DFT results

DFT (r2SCAN) gives interstitial O near the Si(110)/SiO<sub>2</sub> interface (d = 1.7 Å into Si from interface 1, 2-fold Si coordination for q = 0, 2-fold for q = -2) (remark: one site in one model; one charge is only metastable; its rebonding leaves an atom further out short of a bond; the defect moves or rebonds away from this site; its depth differs with its charge; the same calculation in HSE06 missed its lab check) a transition level above valence band of Si (0/-1) of 3.52 eV and a transition level above valence band of Si (0/-2) of 2.12 eV.
HISS gives a silicon vacancy close to the Si(001)/HfSiO<sub>4</sub> interface (0.4 Å into the Si from interface 1, the upper (001) face of Si against HfSiO4, at a site bonded to 2 O + 2 Si) (remark: one site in one model; a metastable level in HSE06; includes a wider rearrangement of the stack; not converged with the cell's size; the same calculation in HSE06 missed its lab check) a transition level above valence band of Si (-1/-2) of 1.23 eV.
hybrid DFT (HSE06) predicts that a silicon vacancy close to the Si(001)/Si<sub>4</sub>O<sub>5</sub>N<sub>2</sub> interface (Si side of interface 2, 3.3 Å in, site bound to 4 Si) (remark: one site in one model; includes a wider rearrangement of the stack; the carrier is trapped on other atoms nearby; its rebonding leaves an atom further out short of a bond; not converged with the cell's size; a broken-symmetry spin state; this method missed its lab check) has a transition level above valence band of Si (+1/0) of 0.33 eV, a transition level below conduction band of Si (+1/0) of 0.79 eV, a transition level above valence band of amorphous Si4O5N2 (+1/0) of 2.53 eV, a transition level below conduction band of amorphous Si4O5N2 (+1/0) of 3.47 eV, a transition level above valence band of Si (0/-2) of 1.12 eV and a transition level below conduction band of Si (0/-2) of 0.00 eV.